LiCa3NbN4 (space group #2); r2SCAN with independent particles and HSE06's gap, at long wavelengths; Δn(ω→0) in the IPA 0.120; independent-particle refractive index in the long-wavelength limit 2.31
NaCuS (space group #63); r2SCAN+rVV10 with independent particles and HSE06's gap, at long wavelengths; Δn(ω→0) in the IPA 0.285; independent-particle refractive index in the long-wavelength limit 2.24
CsMg2BiH2 (space group #164); r2SCAN+rVV10 with independent particles and r2SCAN+rVV10's gap, at long wavelengths; Δn(ω→0) in the IPA 0.473; independent-particle refractive index in the long-wavelength limit 2.48
GeSe (space group #36); r2SCAN+rVV10 with independent particles and HSE06's gap, at long wavelengths; Δn(ω→0) in the IPA 0.989; independent-particle refractive index in the long-wavelength limit 5.05 [lab value: GeSe (Pnma): refractive index = 4.25 (at 589 nm)]
Ba4LaSbTe4 (space group I4/mmm); r2SCAN+rVV10 with independent particles and HSE06's gap, at long wavelengths; Δn(ω→0) in the IPA 0.183; independent-particle refractive index in the long-wavelength limit 2.75
Li3LaSbP (space group #10); r2SCAN with independent particles and G0W0's gap, at long wavelengths; Δn(ω→0) in the IPA 0.114; independent-particle refractive index in the long-wavelength limit 3.38
Hg3TiGeF10 (space group P21); r2SCAN with independent particles and HSE06's gap, at long wavelengths; Δn(ω→0) in the IPA 0.353; independent-particle refractive index in the long-wavelength limit 1.85
LaSi2P6 (space group Cmc21); r2SCAN+rVV10 with independent particles and HSE06's gap, at long wavelengths; Δn(ω→0) in the IPA 0.165; independent-particle refractive index in the long-wavelength limit 3.30
Ba2TiSnO6 (space group P4mm); r2SCAN with independent particles and G0W0's gap, at long wavelengths; Δn(ω→0) in the IPA 0.007; independent-particle refractive index in the long-wavelength limit 2.04
Cd2ZnTe3 (space group #36); r2SCAN+rVV10 with independent particles and r2SCAN+rVV10's gap, at long wavelengths; Δn(ω→0) in the IPA 0.012; independent-particle refractive index in the long-wavelength limit 2.78
Hg6(B3O6)(BO3) (space group #146); r2SCAN with independent particles and HSE06's gap, at long wavelengths; Δn(ω→0) in the IPA 0.144; independent-particle refractive index in the long-wavelength limit 2.06
NbBO4 (space group I41/amd); r2SCAN with independent particles and HSE06's gap, at long wavelengths; Δn(ω→0) in the IPA 0.075; independent-particle refractive index in the long-wavelength limit 2.23
Zn3Mo4S8Cl6 (space group #149); r2SCAN+rVV10 with independent particles and HSE06's gap, at long wavelengths; Δn(ω→0) in the IPA 0.536; independent-particle refractive index in the long-wavelength limit 2.72
Ba2OI2 (space group #72); r2SCAN+rVV10 with independent particles and HSE06's gap, at long wavelengths; Δn(ω→0) in the IPA 0.020; independent-particle refractive index in the long-wavelength limit 1.93
NbO(PO4) (space group #85); r2SCAN with independent particles and HSE06's gap, at long wavelengths; Δn(ω→0) in the IPA 0.096; independent-particle refractive index in the long-wavelength limit 1.93
MgCdSi2Se6 (space group #5); r2SCAN with independent particles and HSE06's gap, at long wavelengths; Δn(ω→0) in the IPA 0.091; independent-particle refractive index in the long-wavelength limit 2.34
BaGaGeH (space group #156); r2SCAN+rVV10 with independent particles and HSE06's gap, at long wavelengths; Δn(ω→0) in the IPA 0.701; independent-particle refractive index in the long-wavelength limit 3.73
LiAgTe2 (space group #62); r2SCAN+rVV10 with independent particles and HSE06's gap, at long wavelengths; Δn(ω→0) in the IPA 0.761; independent-particle refractive index in the long-wavelength limit 3.41
Al3AsSe3 (space group Cm); r2SCAN+rVV10 with independent particles and HSE06's gap, at long wavelengths; Δn(ω→0) in the IPA 0.037; independent-particle refractive index in the long-wavelength limit 2.48
γ-SnF2 (space group #92); r2SCAN+rVV10 with independent particles and HSE06's gap, at long wavelengths; Δn(ω→0) in the IPA 0.026; independent-particle refractive index in the long-wavelength limit 1.85
Ba8Ti3SiS16 (space group #6); r2SCAN with independent particles and HSE06's gap, at long wavelengths; Δn(ω→0) in the IPA 0.064; independent-particle refractive index in the long-wavelength limit 2.29
Ge2ICl3 (space group #8); r2SCAN+rVV10 with independent particles and HSE06's gap, at long wavelengths; Δn(ω→0) in the IPA 0.515; independent-particle refractive index in the long-wavelength limit 2.15
ScIn2Cl4F (space group #123); r2SCAN+rVV10 with independent particles and HSE06's gap, at long wavelengths; Δn(ω→0) in the IPA 0.016; independent-particle refractive index in the long-wavelength limit 2.05
Hg3Nb2O2F8 (space group P1); r2SCAN+rVV10 with independent particles and HSE06's gap, at long wavelengths; Δn(ω→0) in the IPA 0.725; independent-particle refractive index in the long-wavelength limit 2.10